formula & space group & system & theory & result \\
\hline
monoclinic Cd₆SSe₂Te₃ & #8 & -2.25% biaxial strain in the (001) plane, other dimensions held & PET-OMAD-S (machine-learned potential) & energy relative to the unstrained cell 10.30 meV/atom; mean in-plane stress, positive in tension -2.522 GPa \\
orthorhombic SbSeI & #62 & -2.4% biaxial strain in the (100) plane & PBE+D3(BJ) & energy relative to the unstrained cell 6.500 meV/atom; mean in-plane stress, positive in tension -1.488 GPa \\
LaYAl2O6 & I-42m & -3% uniaxial strain along [001] & PBEsol & energy relative to the unstrained cell 9.688 meV/atom; uniaxial stress, positive in tension -10.06 GPa \\
orthorhombic Ru₂RhCo & #25 & +1% biaxial strain in the (001) plane & PET-OMat-S (machine-learned potential) & energy relative to the unstrained cell 3.875 meV/atom; mean in-plane stress, positive in tension 4.623 GPa \\